Calculated properties

Rb₃Ce₂ThSe₆ [No. 12]
functional: r²SCAN+rVV10
mean atomic volume: 32.5 Å³/atom